## (11-20) rhombohedral RbSbTe<sub>2</sub> surface (No. 160), thickness t = 4.4 Å
GGA-PBEsol results
ionization potential: 4.12 eV

## (110) tetragonal Cd<sub>2</sub>SPo surface (No. 122), thickness t = 6.7 Å
HSE results
ionization potential: 5.68 eV

## Cu2CdGeSTe3 (Cm), (010) surface, 4.2 Å film
GGA-PBEsol results
ionization potential: 5.21 eV

## (11-20) rhombohedral Mg<sub>2</sub>CdZnTe<sub>4</sub> surface (No. 160), thickness t = 11.2 Å
optB88-vdW results
ionization potential: 5.60 eV

## Hf<sub>4</sub>ZrS<sub>8</sub>Te<sub>2</sub>, 2D slab
HSE results
ionization potential: 5.53 eV

## In2PAs (Cm), (010) surface, 10.6 Å film
GGA-PBEsol results
ionization potential: 5.02 eV

## HfZr<sub>2</sub>S<sub>6</sub>, 2D slab
DFT-LDA results
ionization potential: 6.60 eV

## Pb2SSe (P4/nmm), (100) surface, 13.0 Å film
GGA-PBEsol results
ionization potential: 4.55 eV

## CsTl2NbTe4 (I-42m), (001) surface, 9.0 Å film
r²SCAN results
ionization potential: 5.51 eV

## SnGeBi4Te8, Sb substituting for Bi (site 1 of 2) in a sheet, 25% Sb
DFT-LDA results
ionization potential: 5.04 eV

## (100) orthorhombic SnGeTe<sub>2</sub> surface (No. 43), thickness t = 10.8 Å
HISS+SOC results
ionization potential: 4.86 eV

## (11-20) trigonal Pb<sub>2</sub>SnSSe<sub>2</sub> surface (No. 164), thickness t = 4.2 Å
HISS results
ionization potential: 5.17 eV

## monoclinic Hf<sub>2</sub>ZrTiSe<sub>8</sub> (No. 12), 2D slab, 2L
rVV10 results
ionization potential: 5.66 eV

## (001) Ruddlesden-Popper Sr<sub>2</sub>TiO<sub>4</sub> surface, thickness t = 18.8 Å
TPSS results
ionization potential: 3.99 eV

## (010) orthorhombic SrPb<sub>4</sub>Se<sub>5</sub> surface (No. 71), thickness t = 12.2 Å
GGA-PBEsol results
ionization potential: 4.38 eV

## BeZn2SeTe2 (P3m1), (11-20) surface, 8.2 Å film
BEEF-vdW results
ionization potential: 5.70 eV

## (100) monoclinic In<sub>5</sub>Cl<sub>3</sub>I<sub>2</sub> surface (No. 12), thickness t = 12.7 Å
r²SCAN results
ionization potential: 5.29 eV

## Cd2ZnSeTe2 (I-4m2), (100) surface, 4.4 Å film
optB88-vdW results
ionization potential: 5.51 eV

## (11-20) rhombohedral Cd<sub>3</sub>Hg<sub>2</sub>STe<sub>4</sub> surface (No. 160), thickness t = 4.5 Å
EV93 results
ionization potential: 4.99 eV

## (100) tetragonal BaCrO<sub>4</sub> surface (No. 141), thickness t = 3.9 Å
GGA-PBEsol results
ionization potential: 6.80 eV

## KZnP, (11-20) film, about 10 Å thick (on the ordered crystal's own axes), with Cs for the outermost K
HSE results
ionization potential: 3.51 eV

## CsCdAs, film, in (100) orientation,, thickness t ≈ 9 Å (ordered-cell indices), Bi substitution at the outermost As sites
HSE results
ionization potential: 2.96 eV

## (100) tetragonal Sr<sub>2</sub>Ti<sub>2</sub>As<sub>2</sub>OF<sub>2</sub> surface (No. 139), thickness t = 8.0 Å
HSE results
remark: doubtful: this k-mesh is coarse for a metal
ionization potential: 2.71 eV

## (100) orthorhombic Ba<sub>5</sub>Se<sub>4</sub>Te surface (No. 71), thickness t = 9.4 Å
GGA-PBEsol results
ionization potential: 3.99 eV